DFT results

Compound, Symmetry, Case, Method, Remark, Result
zircon (ZrSiO4), -, "fluorine interstitial (F(i)), most stable configuration on the diffusion path", hybrid DFT (HSE06), a rival form or path lies close; not checked against measurements, "relaxation volume (charge +1, Fermi level at the valence band top) 8.9 Å³; relaxation volume (charge +1, Fermi level at the conduction band bottom) 13.3 Å³"
wurtzite AlN, P63mc, "C on N's site next to Hf on Al's site, in its lowest form at each charge", DFT (r2SCAN), not checked against measurements, relaxation volume (charge 0) 11.0 Å³; slope of the formation energy with tensile biaxial strain in the (001) plane (charge 0) -309 meV/%; slope of the formation energy with tensile strain under uniaxial stress along [100] (charge 0) -110 meV/%
4H-SiC, -, "magnesium–arsenic defect pair (Mg(Si)–As(Si)), most favourable atomic arrangement for each defect charge", DFT (r2SCAN), not checked against measurements, "relaxation volume (charge +1, Fermi level at the valence band top) 9.4 Å³; relaxation volume (charge +1, Fermi level at the conduction band bottom) 9.8 Å³; slope of the formation energy with tensile biaxial strain in the (001) plane (charge +1, Fermi level at the valence band top) -235 meV/%; slope of the formation energy with tensile strain under uniaxial stress along [100] (charge +1, Fermi level at the valence band top, minimum over orientations) -95 meV/%; slope of the formation energy with tensile strain under uniaxial stress along [100] (charge +1, Fermi level at the valence band top, maximum over orientations) -93 meV/%"
alpha-quartz GeO2, #152, "vacancy–hafnium defect pair (Va(Ge)–Hf(Ge)), most favourable atomic arrangement for each defect charge", DD-r2SCAN, not checked against measurements, "relaxation volume (charge 0) -19.9 Å³; slope of the formation energy with tensile biaxial strain in the (001) plane (charge 0) 143 meV/%; slope of the formation energy with tensile strain under uniaxial stress along [100] (charge 0, minimum over orientations) -18 meV/%; slope of the formation energy with tensile strain under uniaxial stress along [100] (charge 0, maximum over orientations) 120 meV/%"
monoclinic HfO2, P21/c, "Nb on Hf's site next to interstitial H, in its lowest form at each charge", DD-r2SCAN, not checked against measurements, "relaxation volume (charge +1, Fermi level at the valence band top) -1.8 Å³; relaxation volume (charge +1, Fermi level at the conduction band bottom) -0.6 Å³"
cubic Sc2O3, Ia-3, "N on O's site next to a vacancy of O, in its lowest form at each charge", hybrid DFT (HSE06), not checked against measurements, "relaxation volume (charge -1, Fermi level at the valence band top) 3.3 Å³; relaxation volume (charge -1, Fermi level at the conduction band bottom) 2.0 Å³; slope of the formation energy with tensile biaxial strain in the (001) plane (charge -1, Fermi level at the valence band top, minimum over orientations) -52 meV/%; slope of the formation energy with tensile biaxial strain in the (001) plane (charge -1, Fermi level at the valence band top, maximum over orientations) -31 meV/%; slope of the formation energy with tensile strain under uniaxial stress along [110] (charge -1, Fermi level at the valence band top, minimum over orientations) -28 meV/%; slope of the formation energy with tensile strain under uniaxial stress along [110] (charge -1, Fermi level at the valence band top, maximum over orientations) -8 meV/%"
rhombohedral perovskite LaAlO3, -, "tin-on-aluminum substitution (Sn(Al)), most favourable atomic arrangement for each defect charge", DD-r2SCAN, "rough, as the host's stress is far from linear; not checked against measurements", "relaxation volume (charge -1, Fermi level at the valence band top) 22.8 Å³; relaxation volume (charge -1, Fermi level at the conduction band bottom) 24.2 Å³; slope of the formation energy with tensile biaxial strain in the (001) plane (charge -1, Fermi level at the valence band top) -558 meV/%; slope of the formation energy with tensile strain under uniaxial stress along [100] (charge -1, Fermi level at the valence band top, minimum over orientations) -338 meV/%; slope of the formation energy with tensile strain under uniaxial stress along [100] (charge -1, Fermi level at the valence band top, maximum over orientations) -28 meV/%"
α-quartz SiO2, #154, "sulfur–carbon defect pair (S(O)–C(O)), most favourable atomic arrangement for each defect charge", hybrid DFT (HSE06), not checked against measurements, "relaxation volume (charge 0) 7.8 Å³; slope of the formation energy with tensile biaxial strain in the (001) plane (charge 0) -3 meV/%; slope of the formation energy with tensile strain under uniaxial stress along [100] (charge 0, minimum over orientations) -55 meV/%; slope of the formation energy with tensile strain under uniaxial stress along [100] (charge 0, maximum over orientations) 27 meV/%"
c-BN, -, "vacancy–sulfur defect pair (Va(B)–S(N)), most favourable atomic arrangement for each defect charge", DD-r2SCAN, not checked against measurements, "relaxation volume (charge -1, Fermi level at the valence band top) 6.3 Å³; relaxation volume (charge -1, Fermi level at the conduction band bottom) 5.7 Å³; slope of the formation energy with tensile biaxial strain in the (001) plane (charge -1, Fermi level at the valence band top) -254 meV/%; slope of the formation energy with tensile strain under uniaxial stress along [110] (charge -1, Fermi level at the valence band top, minimum over orientations) -232 meV/%; slope of the formation energy with tensile strain under uniaxial stress along [110] (charge -1, Fermi level at the valence band top, maximum over orientations) -25 meV/%"
GaN, -, "zinc–manganese defect pair (Zn(Ga)–Mn(Ga)), most favourable atomic arrangement for each defect charge", DFT (r2SCAN), not checked against measurements, "relaxation volume (charge +1, Fermi level at the valence band top) 0.2 Å³; relaxation volume (charge +1, Fermi level at the conduction band bottom) 5.9 Å³; slope of the formation energy with tensile biaxial strain in the (001) plane (charge +1, Fermi level at the valence band top) -35 meV/%; slope of the formation energy with tensile strain under uniaxial stress along [100] (charge +1, Fermi level at the valence band top) -12 meV/%"
NiSi2, #225, P on Si's site near Si on Ni's site, DFT (r2SCAN), the real crystal may never be dilute in its defects, relaxation volume (192-site supercell) 11.9 Å³; distance from the defect atom to the nearest Ni atom 2.31 Å; Bader charge of the P defect atom -0.51 e
Si, -, "selenium–antimony defect pair (Se(Si)–Sb(Si)), most favourable atomic arrangement for each defect charge", DD-r2SCAN, -, "relaxation volume (charge 0) 15.2 Å³; slope of the formation energy with tensile biaxial strain in the (001) plane (charge 0) -119 meV/%; slope of the formation energy with tensile strain under uniaxial stress along [110] (charge 0, minimum over orientations) -84 meV/%; slope of the formation energy with tensile strain under uniaxial stress along [110] (charge 0, maximum over orientations) -28 meV/%"